First-principles data

## Ba$_2$IrO$_4$ [I4$_1$/acd, tetragonal]
r2SCAN results
Curie temp.: 94 K
width of the magnon spectrum: 604 meV
magnon stiffness: 129 meV Å²
exchange stiffness A: 0.45 pJ/m

## EuMgH$_4$ [Cmc2$_1$, orthorhombic]
r2SCAN+U results
Curie temp.: 9.2 K
magnetic transition temperature (MFA): 13 K
Curie-Weiss temperature θ$_{CW}$: 13 K
width of the magnon spectrum: 1.5 meV
magnon stiffness: 3.0 meV Å²
exchange stiffness A: 0.12 pJ/m

## TaCoNiZn [F$\bar{4}$3m, cubic]
r2SCAN results
Curie temp.: 197 K
magnetic transition temperature (MFA): 213 K
Curie-Weiss temperature θ$_{CW}$: 213 K
width of the magnon spectrum: 74 meV
magnon stiffness: 404 meV Å²
exchange stiffness A: 6.2 pJ/m

## Sc$_3$Hf$_3$MnSb$_2$ [P$\bar{6}$2m, hexagonal]
r2SCAN results
Curie temp.: 256 K
magnetic transition temperature (MFA): 456 K
Curie-Weiss temperature θ$_{CW}$: 456 K
width of the magnon spectrum: 179 meV
magnon stiffness: 389 meV Å²
exchange stiffness A: 1.9 pJ/m

## Sr$_3$TiIrO$_7$ [I4mm, tetragonal]
r2SCAN results
Curie temp.: 126 K

## Zr$_5$MnRu$_4$ [P4/mmm, tetragonal]
r2SCAN results
Curie temp.: 762 K
magnetic transition temperature (MFA): 1200 K
Curie-Weiss temperature θ$_{CW}$: 1200 K
width of the magnon spectrum: 464 meV

## EuTc$_2$O$_8$ [P$\bar{3}$m1, trigonal]
r2SCAN+U results
Curie temp.: 2.4 K
magnetic transition temperature (MFA): 3.1 K
Curie-Weiss temperature θ$_{CW}$: 3.1 K
width of the magnon spectrum: 0.33 meV
magnon stiffness: 1.4 meV Å²
exchange stiffness A: 0.02 pJ/m

## VCo6Si [P4/mmm]
r2SCAN results
Curie temp.: 768 K
magnetic transition temperature (MFA): 1130 K
Curie-Weiss temperature θ$_{CW}$: -168 K
width of the magnon spectrum: 775 meV
magnon stiffness: 501 meV Å²
exchange stiffness A: 16 pJ/m

## cubic BaFeO3 [Pm-3m]
r2SCAN results
Curie temp.: 378 K
magnetic transition temperature (MFA): 697 K
Curie-Weiss temperature θ$_{CW}$: 697 K
width of the magnon spectrum: 211 meV
expt.: Curie temperature 111 K (cubic perovskite, field-induced ferromagnet, helical spin arrangement)

## Sr$_3$ScTi$_2$O$_9$ [P$\bar{3}$m1, trigonal]
r2SCAN results
Curie temp.: 59 K

## Ta$_4$FeNi [P4/mcc, tetragonal]
r2SCAN results
Curie temp.: 376 K
magnon stiffness: 1480 meV Å²
exchange stiffness A: 5.0 pJ/m

## Ti$_4$Mn$_3$Ru [P4/mmm, tetragonal]
r2SCAN results
Curie temp.: 793 K
magnetic transition temperature (MFA): 1040 K
Curie-Weiss temperature θ$_{CW}$: 1010 K
width of the magnon spectrum: 581 meV